First-principles data

| formula | space group | case | method | median of the optical transition energies [eV] |
|---|---|---|---|---|
| monoclinic Cu4Ge2TeSSe4 | Cm, No. 8 | superlattice period 1 + 1 | HSE06 | 3.525 |